rhombohedral cesium hexafluorotantalate (space group R-3), gap: own, wavelength: 589, thickness: 500
functional: r2SCAN with independent particles and r2SCAN's gap, where absorption reaches 1 per μm
remark: by direct transitions alone, 0.05 eV above the indirect gap
E(α = 1 μm⁻¹): 7.22 eV